Computed values

At the mBEEF level, Ag3TeSe4 (Imma, no. 74) (remark: doubtful: it includes the strain energy of another functional's geometry) shows an energy relative to the C2/m order with 42% unlike pairs of -8.809 meV/atom.